- pristine monoclinic HfO2(001), F atom (bonded to C; F-C 1.32 Å; one of 2 alike) of intact adsorbed hexafluoroacetylacetone (enol), surface coverage 0.95 nm⁻²: HSE06 ΔSCF on r²SCAN+rVV10 geometries (remark: its lab check passed, but had no case like this; the surface is metastable, as it has a lower form; at best metastable, as a reacted form is lower; a bond of the surface opens) F 1s core-level binding energy (CLBE, from the surface's pre-adsorption vacuum level, aligned to one measured peak) 694.32 eV
- AlN(0001) with 3/4 ML of F (1 ML = one per top-layer Al atom), surface F atom (bonded to Al; 0.1 Å below the adsorbate-free surface's top heavy atom; F-Al 1.67 Å; one of 3 alike) beside intact adsorbed SiMe3Cl, surface coverage 1.00 nm⁻²: HSE06 ΔSCF on r²SCAN+rVV10 geometries (remark: its lab check passed, but had no case like this; the slab has an unscreened polarization field; the slab's own field lowers the top's lines by roughly 0.55 eV against the substrate's; at best metastable, as a reacted form is lower; a bond of the surface opens) F 1s core-level binding energy (CLBE, from the surface's pre-adsorption vacuum level, aligned to one measured peak) 690.39 eV
- pristine monoclinic ZrO2(-111), F atom (in F3S; bonded to S) of reacted SF4 (split into F3S (on O and Zr) and F (on Zr)), surface coverage 0.75 nm⁻²: PBEsol ΔSCF on r²SCAN+rVV10 geometries (remark: its lab check passed, but had no case like this; other products may be lower) F 1s core-level binding energy (CLBE, from the surface's pre-adsorption vacuum level, aligned to one measured peak) 692.58 eV
- clean Al(111), F atom (in F3S, which has no bond to the surface; bonded to S; F-S 1.68 Å) of reacted SF6 (split into F3S (with no bond to the surface) and 3 × F (on Al)), surface coverage 0.91 nm⁻²: r²SCAN ΔSCF on r²SCAN+rVV10 geometries (remark: its lab check passed, but had no case like this; other products may be lower; a charge-transfer final state, so the main line may lie higher) E_B(F 1s) (E_F = 0, calibrated to one experimental line) 684.05 eV